| Formula | Space group | System | Theory | Remark | Result |
|---|---|---|---|---|---|
| SnGeSe2 | #123 | - | DFT-PBEsol | doubtful | shear modulus (Hill average) 37.42 GPa; Young's modulus (Hill average) 93.26 GPa; elastic constant C11 111.0 GPa; elastic constant C12 63.20 GPa; elastic constant C13 9.40 GPa; elastic constant C33 165.3 GPa |
| K2CuLaCl6 | #225 | under an applied pressure of 4 GPa | DFT-PBEsol | - | volume 25.4 Å³ per atom |
| HfZr2N3 | #12 | C2/m chemical order, 44% hetero-pairs | DFT-PBEsol | - | volume 11.6 Å³ per atom |
| Zr4WSi5 | R-3m | at 2 GPa | DFT-r2SCAN | - | lattice constant a 3.753 Å; lattice constant c 45.55 Å; density 6.181 g/cm³; mean distance to the nearest neighbour 2.629 Å; shortest distance from Si to its first shell of neighbours 2.502 Å; longest distance from Si to its first shell of neighbours 2.688 Å |
| ScPt3 | #221 | same cell size and shape as ScGa3 | r2SCAN+rVV10 | - | theoretical band gap 0.00 eV |
| Sc3In2N5 | I4/mmm | - | SevenNet-0 (machine-learned potential) | - | shear modulus (Hill average) 100.5 GPa; Young's modulus (Hill average) 256.7 GPa; elastic constant C11 333.4 GPa; elastic constant C12 99.94 GPa; elastic constant C13 133.7 GPa; elastic constant C33 323.0 GPa |
| Ni4PbMn3O12 | #204 | - | DFT-r2SCAN | - | magnetic moment 0.75 μB per atom |
| HfZrTi2O8 | #6 | +1% biaxial strain parallel to (001) | DFT-PBE | - | lattice constant a 4.794 Å; lattice constant b 3.161 Å; lattice constant c 9.402 Å; density 5.751 g/cm³; mean distance to the nearest neighbour 2.002 Å; shortest distance from O to its first shell of neighbours 1.923 Å |
| CdSnO2 | #129 | under an applied pressure of 1 GPa | optB88-vdW | - | electron effective mass 0.60 electron masses |
| ZrSnS4 | #164 | - | r2SCAN+D3(BJ) | - | formation energy -1.22 eV per atom |
| TaNbSb2 | #44 | - | SevenNet-l3i5+D3(BJ) (machine-learned potential) | doubtful: it relaxed to a cell whose proportions differ from the given one's by over 8% | shear modulus (Hill average) 34.77 GPa; Young's modulus (Hill average) 96.30 GPa; Poisson's ratio (Hill average) 0.385; longitudinal speed of sound in a polycrystal 4.200 km/s; transverse speed of sound in a polycrystal 1.818 km/s; elastic Debye temperature 223.7 K |
| LaVMo2 | P2/m | - | DFT-PBEsol | - | formation energy 0.46 eV per atom |
| HfZr5N6 | #12 | - | PET-OMAD-S (machine-learned potential) | without LO-TO splitting | highest zone-center phonon 540 cm⁻¹ |
| lonsdaleite germanium | - | [11-20] axis strained uniaxially by +0.8% | GFN1-xTB (tight binding) | - | energy relative to the unstrained cell 0.326 meV/atom; uniaxial stress, positive in tension 0.632 GPa |
| Th2Sn3Bi3 | #166 | - | DFT (LDA) | doubtful | density of states within about 0.2 eV of the Fermi level 0.683 states/eV per atom |
| RuNi | #166 | - | DFT-PBE | - | density of states within about 0.2 eV of the Fermi level 1.328 states/eV per atom; mean Fermi velocity 3.683 10⁵ m/s; Drude plasma energy (mean over directions) 7.543 eV; Drude plasma energy (in the basal plane) 7.928 eV; Drude plasma energy (along c) 6.706 eV; resistivity times mean free path, ρλ (mean over directions) 4.592 10⁻¹⁶ Ω m² |
| Co3Ni4Ge4 | P3m1 | - | PET-OMat-S (machine-learned potential) | - | lowest optical phonon at the zone centre (negative if imaginary) 54.36 cm⁻¹ |
| Sn4S5Se3 | Cm | -1.5% biaxial strain in the (001) plane, other dimensions held | DFT-PBEsol | - | energy relative to the unstrained cell 3.662 meV/atom; mean in-plane stress, positive in tension -1.595 GPa |
| AgZn2GaO4 | #10 | [001] axis strained uniaxially by +2.4% | DFT-PBEsol | - | lattice constant a 5.404 Å; lattice constant b 2.953 Å; lattice constant c 6.394 Å; density 6.857 g/cm³; mean distance to the nearest neighbour 2.011 Å; shortest distance from Ga to its first shell of neighbours 1.971 Å |
| SnSi9 | #44 | - | DFT-PBE | - | theoretical smallest direct gap 0.294 eV |
| NbZr2W3N6 | #156 | - | DFT-PBE | - | volume 10.9 Å³ per atom |
| Cd2HgSSe2 | #119 | - | Stillinger-Weber (force field) | without LO-TO splitting | highest zone-center phonon 367 cm⁻¹ |
| VNbC2 | #166 | - | DFT-PBEsol | - | density of states within about 0.2 eV of the Fermi level 0.495 states/eV per atom |
| SnSi2O6 | #5 | under an applied pressure of 4 GPa | GLLB-SC | - | hole mass (harmonic mean over directions) 3.227 m_e |
| PdSeS | #29 | - | rev-vdW-DF2 | - | volume 20.3 Å³ per atom |
| Rb2NaBiCl6 | #123 | - | PET-MAD-S 1.6 (machine-learned potential) | - | bulk modulus 22 GPa |
| ZnCo3C | #221 | - | DFT-PBE | - | volume 10.4 Å³ per atom |
| GeO | P4/nmm | at 1.5 GPa | DFT-r2SCAN | - | theoretical smallest direct gap 2.179 eV |
| CaSrTi2O6 | #25 | - | PBE0+D3(BJ) | - | theoretical band gap 4.34 eV |
| HgCdSe2 | #156 | under an applied pressure of 2 GPa | DFT-PBE | - | change in volume -4.047 % |
| HfWO4 | #4 | +1.5% biaxial strain parallel to (001) | PET-MAD-S 1.6 (machine-learned potential) | - | energy relative to the unstrained cell 5.899 meV/atom; mean in-plane stress, positive in tension 5.793 GPa |
| LuScTa2O8 | Cm | -1% uniaxial strain along [100] | DFT-r2SCAN | - | longest distance from Lu to its first shell of neighbours 2.397 Å; mean transverse strain 0.293 % |